Computed values

At the GGA-PBEsol level, rhombohedral Co7Mo3Ti3 (R3m, no. 160) (biaxial ε∥ = -1.5%, (11-20) plane) shows a unit cell dimension c of 24.66 Å, a density ρ of 8.950 g/cm^3, a mean nearest-neighbour distance of 2.408 Å, a shortest Co–neighbor distance in the first coordination shell of 2.316 Å, a longest Co bond length in the first coordination shell of 2.851 Å and a perpendicular strain ε⊥ along the (11-20) normal of 1.124 %.